Simulation summary

1. B3 BeTe, (110) face, 7.9 Å thick film: DFT-LDA EA 3.72 eV
2. BN, carbon substitutional on nitrogen in a sheet, site fraction 1/16: r²SCAN EA 4.54 eV
3. rock-salt LiH, (110) face, 9.8 Å thick film: GGA-PBEsol EA 1.45 eV
4. Pb4SSe2Te (C2/m), (100) face, 21.3 Å thick film: GGA-PBE EA 4.46 eV
5. CdHgSe2 (P3m1), (11-20) face, 8.8 Å thick film: HSE EA 4.39 eV
6. γ-TaNO, (001) face, 6.4 Å thick film: GGA-PBE EA 3.99 eV
7. W2MoS3Se3, chlorine substitutional on sulfur (site 2 of 3) in a sheet, site fraction 1/9: GGA-PBEsol (remark: doubtful) EA 3.83 eV
8. Ga2Se3, film, in (010) orientation,, approximately 12 Å thick, with Te on the outermost Se sites: GGA-PBEsol EA 4.06 eV